r2SCAN meta-GGA run on BaS2 [C2/c] finished: magnetic moment per atom = 0.0 μB/atom
r2SCAN meta-GGA run on AgCr5S8 [P21/m] (remark: the magnetic order is undecided) finished: highest magnetic moment on any atom = 2.68 Bohr magnetons, μ_0M_s = 0.00 T, magnetic energy difference ΔE = E_other − EFM (lowest-energy other order) = -19 meV per magnetic atom